DFT results

r2SCAN+rVV10 gives a surface Si atom (bonded to 4 N, and to O of the adsorbate; 1.5 Å below the adsorbate-free surface's top heavy atom) beside reacted acetic acid (split into C2H3O2 (on Si) and H (on N)) on amorphous Si3N4 with 4.3 F and 4.3 NH per nm² (coverage 0.86 per nm²) (remark: one small patch, and a learned potential made the glass; the surface is metastable, as it has a lower form; other products may be lower) a minimum Si–N bond length of 1.73 angstrom, a longest Si–N bond length of 1.92 angstrom and a substrate–adsorbate bond distance d(Si–O) of 1.80 angstrom.